Q: What does DFT-HSE06 give for interstitial hydrogen near the SiO2/Si(111) heterointerface (2.5 Å on the Si side of interface 2, coordinated by 2 Si at charge +1 and by 1 Si at charge -1) (remark: one site in one model; this method missed its lab check)?
A: The ε(+1/-1) − E_VBM, Si is 0.77 eV, the energy from the +1/-1 defect level up to the conduction band minimum of silicon is 0.35 eV, the thermodynamic transition level ε(+1/-1) relative to the valence band maximum of amorphous SiO2 is 4.42 eV and the EC − Et (+1/-1, a-SiO2) is 3.05 eV.